CdCl2 [R-3m], sheet, 2 layers by PBEsol+D3(BJ) → ionization energy 8.06 eV
Ag$_{2}$AlBSe$_{4}$(1 0 0) surface [No. 82], 14.4 Å film by mBEEF → ionization energy 5.93 eV
InGa$_{2}$AlO$_{6}$(11$\bar{2}$0) surface [No. 148], 7.8 Å film by DFT-LDA → ionization energy 7.61 eV
Al$_{2}$S$_{3}$(1 0 0) surface [No. 12], 7.4 Å film by r2SCAN meta-GGA → ionization energy 6.48 eV
PbAt$_{2}$ [No. 166], nanosheet, 1 layer by DFT-LDA → ionization energy 6.10 eV
MoTlOCl$_{4}$ [No. 5], nanosheet, 2 layers by HSE12s → ionization energy 7.39 eV
GeSSe [No. 14], nanosheet, 2 layers by r2SCAN+D3(BJ) → ionization energy 6.23 eV
TiNbO$_{4}$(1 1 0) surface [No. 109], 9.4 Å film by DFT (PBEsol) → ionization energy 4.84 eV
GaCl [No. 12], nanosheet, 4 layers by rVV10 → ionization energy 4.98 eV
Sc$_{2}$Zn$_{2}$O$_{5}$(10$\bar{1}$0) surface [No. 164], 5.5 Å film by r2SCAN meta-GGA → ionization energy 6.59 eV
FrNa2P [Pmmn], (100) surface, 9.9 Å film by r2SCAN+D4 → ionization energy 2.76 eV
GeSb2Se2Te2 [R-3m], (10-11) surface, 10.6 Å film by r2SCAN+rVV10 → ionization energy 4.63 eV
CsClF [I4/mmm], (110) surface, 6.0 Å film by HSE06 hybrid DFT → ionization energy 7.03 eV
pyrite-type FeTe$_{2}$(0 0 1) surface, 15.4 Å film by HISS (remark: doubtful: this k-mesh is coarse for a metal) → ionization energy 5.96 eV
CaAg$_{2}$GeS$_{4}$(1 0 0) surface [No. 23], 16.9 Å film by r2SCAN meta-GGA → ionization energy 5.38 eV
Bi3InS6 [P21/m], (010) surface, 6.0 Å film by r2SCAN meta-GGA → ionization energy 5.83 eV
Cd$_{3}$Hg$_{2}$S$_{2}$Te$_{3}$(11$\bar{2}$0) surface [No. 160], 8.8 Å film by HSE06 hybrid DFT → ionization energy 5.82 eV
ScI$_{3}$ [No. 148], nanosheet, 1 layer by r2SCAN+D3(BJ) → ionization energy 6.54 eV
BiF$_{2}$Cl(0 0 1) surface [No. 63], 7.2 Å film by r2SCAN meta-GGA → ionization energy 8.24 eV
LaRhNP(1 0 0) surface [No. 129], 3.9 Å film by HSE06 hybrid DFT → ionization energy 3.02 eV
Pb2SSe [I41/amd], (110) surface, 4.2 Å film by HSE06 hybrid DFT → ionization energy 5.18 eV
ZrS$_{2}$, substitutional vanadium on the zirconium site in a sheet, 6.25% V by DFT (PBEsol) → ionization energy 5.91 eV
Bi2S2Se [Immm], (010) surface, 13.8 Å film by rMS-RPBEl → ionization energy 5.22 eV
ZrSnS$_{3}$Se [No. 8], nanosheet, 2 layers by rev-vdW-DF2 (remark: doubtful: the smearing may have much effect on the result) → ionization energy 6.36 eV
BeHg2Te3 [Cmc21], (100) surface, 19.6 Å film by HSE06 hybrid DFT → ionization energy 5.37 eV
AgF(10$\bar{1}$0) surface [No. 194], 10.6 Å film by HSE12 → ionization energy 6.51 eV
GeBiSbTe4 [Pm], sheet, 2 layers by r2SCAN+rVV10 (remark: doubtful) → ionization energy 5.32 eV
Rb$_{2}$CaZn$_{2}$Se$_{4}$(0 1 0) surface [No. 12], 8.2 Å film by DFT (PBEsol) → ionization energy 4.08 eV
MgZn$_{4}$Se$_{5}$(1 0 0) surface [No. 82], 4.5 Å film by HSE06 hybrid DFT → ionization energy 6.54 eV
La2FeSnO6 [R-3], (11-20) surface, 5.8 Å film by HSEsol (remark: not the ground state) → ionization energy 4.85 eV
SrH$_{4}$N$_{2}$(1 1 0) surface [No. 141], 5.8 Å film by DFT-LDA → ionization energy 4.11 eV
HfZrPtSe$_{6}$ [No. 8], nanosheet, 2 layers by HSE06 hybrid DFT → ionization energy 5.83 eV